Computed values

crystal & space group & case & theory & surface energy referenced to the bulk and molecular H$_2$ [J/m2] \\
\hline
wurtzite SiGe & P6$_3$mc & (11$\bar{2}$0) face, 3.9-Å-thick slab passivated with hydrogen & PBEsol & 0.254 \\